dissociative electron capture by gaseous SnF4(OH2) to give SnF3(OH2) + F⁻ by ωB97M-V//ωB97X-D3(BJ) (remark: not checked against measurements) -> thermodynamic energy threshold E_thr at 0 K 1.35 eV
gas-phase dissociative ionization e⁻ + MeNHNH2 → NHMe + NH2⁺ + 2 e⁻, parent molecule: methylhydrazine by B2GP-PLYP-D3(BJ)//ωB97X-D3(BJ) (remark: this method's mean absolute error is over its lab check's limit) -> thermodynamic energy threshold E_thr at 0 K 13.67 eV
gas-phase dissociative electron attachment e⁻ + InMe2(hfac) → InMe(hfac) + CH3⁻, hfac: hexafluoroacetylacetonato by ωB97M-V//ωB97X-D3(BJ) (remark: not checked against measurements) -> thermodynamic energy threshold E_thr at 0 K 2.80 eV
gas-phase electron-impact dissociative ionization (CF3)2CHOH + e⁻ → H⁺ + CF3CH(O)CF3 + 2e⁻, parent molecule: hexafluoroisopropanol by ωB97M-V//ωB97X-D3(BJ) -> thermodynamic energy threshold E_thr at 0 K 18.08 eV
electron-induced cleavage of a free SnCl(OH)2 molecule into neutral SnCl(OH), the OH⁺ fragment ion and 2 outgoing electrons by B2GP-PLYP-D3(BJ)//ωB97X-D3(BJ) (remark: not checked against measurements) -> thermodynamic energy threshold E_thr at 0 K 14.61 eV
gas-phase dissociative ionization e⁻ + IrMeF3 → IrMeF2⁺ + F + 2 e⁻ by PBE0-D3(BJ)//ωB97X-D3(BJ) (remark: not checked against measurements; a ground state's spin is unsure) -> thermodynamic energy threshold E_thr at 0 K 12.48 eV
gas-phase dissociative ionization e⁻ + Ru(PhEt) → Ru + PhEt⁺ + 2 e⁻, PhEt: ethylbenzene by B2GP-PLYP-D3(BJ)//ωB97X-D3(BJ) (remark: not checked against measurements; an atom's spin-orbit lowering may be too small) -> thermodynamic energy threshold E_thr at 0 K 10.81 eV
gas-phase ion-pair formation e⁻ + BMe2F → BMe2⁺ + F⁻ + e⁻ by CCSD(T)//ωB97X-D3(BJ) (remark: not checked against measurements) -> thermodynamic energy threshold E_thr at 0 K 10.03 eV